{"compound": "TiW2 (11-20)", "space_group": "P-3m1, No. 164", "system": "11.1 Å thin film", "method": "PW91", "D(E) averaged from about 0.2 eV below to about 0.2 eV above EF [states/eV per atom]": 1.052}